| Formula | Case | Method | Result |
|---|---|---|---|
| first intermediate in the aqueous cleavage of the Si-O bond of Si(OH)3-OH by water (helped by H2SO4) | 3 further explicit waters, etchant at 1 mol/L, its parts already together, associative path; at this point: adduct | B3LYP-D4/C-PCM | Si–O distance to the leaving group 1.851 Å |
| the gas-phase ligand exchange SiH2(OCH3)2 + BH3 → SiH3OCH3 + BH2OCH3 | - | ωB97X-D3(BJ) | Si–O interatomic distance for the bond that reacts in the first reactant 1.64 Å; MBO(Si–O) for the reacting bond in the first reactant 1.16; Hirshfeld partial charge on the Si atom of the first reactant 0.44 e; length of the reacting B–H bond in the second reactant 1.20 Å; Mayer bond order of the reacting B-H bond in the second reactant 0.98; Hirshfeld charge on B in the second reactant 0.18 e |
| TS3 for Si–O cleavage by HF in the SiO₂ cluster model Si(OH)₃-OSi(OH)₃ in aqueous solution | 4 further explicit waters, etchant at 1 mol/L, associative path; at this point: Si-O breaks | B3LYP-D4/C-PCM | Si–O distance to the leaving group 2.237 Å; magnitude of the imaginary vibrational frequency 121 cm-1 |
| fourth transition state in the aqueous cleavage of the Si-O bond of Si(OH)2-O in the ring Si(OH)2O(SiH2O)3 (a cluster model of SiO2) by HF with HCl | 3 further explicit waters, etchant at 1 mol/L, its parts already together, associative path; at this point: Si-O breaks | B3LYP-D4/C-PCM | Si–O distance to the leaving group 2.181 Å; magnitude of the imaginary vibrational frequency 93 cm-1 |